First-principles data

We ran r2SCAN+rVV10 on Bi$_{3}$InSe$_{8}$Sn$_{2}$(20$\bar{1}$) surface in C2/m (top layer a half layer of Bi, then Sn) and found that its isotropic surface stress f (tensile positive) is 0.3 N/m. When a chlorine dopant on an oxygen site (ClO) in O$_{4}$PdSe in C2/c (site 8f at 0.02 0.23 0.08) is calculated with r2SCAN with HSE06 band edges, the charge-state transition level (+1/0) referenced to the VBM is 0.78 eV, the charge-state transition level (+1/0) under the CBM is 2.53 eV, the charge-state transition level (0/-1) referenced to the VBM is 1.60 eV and the charge-state transition level (0/-1) under the CBM is 1.71 eV. When a neutral oxygen vacancy defect (VO) in La$_{4}$Ni$_{3}$O$_{10}$ in Cmce (site 8f at 0 0.07 0.94, O-rich) is calculated with r2SCAN+U, the unrelaxed formation energy E$_{f}$ is 3.32 eV and the change in net magnetic moment is 2 Bohr magnetons. When a lithium dopant on a strontium site (LiSr) in AsCaMgSbSr in Cmc2$_{1}$ is calculated with HSE06, the charge-state transition level (0/-1) referenced to the VBM is 0.05 eV and the charge-state transition level (0/-1) under the CBM is 1.51 eV. When a potassium dopant on a barium site (KBa) in low-BaO$_{5}$Si$_{2}$ (in the growth that favours it most) is calculated with r2SCAN with HSE06 band edges (remark: further charges may be stable), the formation energy at the VBM for charge state 0 is 1.58 eV and the formation energy at the VBM for charge state -1 is 3.40 eV. When a hydrogen interstitial defect (H$_\text{i}$) in stannite-type CdCu$_{2}$SiTe$_{4}$ is calculated with r2SCAN+rVV10 with HSE06 band edges, the charge-state transition level (+1/-1) referenced to the VBM is 0.41 eV and the charge-state transition level (+1/-1) under the CBM is 0.88 eV. We ran r2SCAN+rVV10 on a self-trapped electron in Br$_{7}$Cs$_{2}$Ge$_{2}$Rb in C2/m (remark: no self-trapped carrier was found) and found that its self-trapping energy E$_{ST}$ is 0.00 eV. We ran r2SCAN+rVV10 on Mg2Al2Se5 in P-3m1 and found that its E$_{exfol}$ is 14.5 meV Å⁻², its per-atom exfoliation energy is 21 meV atom⁻¹, its ionization potential (IP) of the isolated layer is 5.18 eV, its χ (monolayer) is 3.21 eV and its monolayer thickness t (top to bottom atomic plane) is 12.70 Å.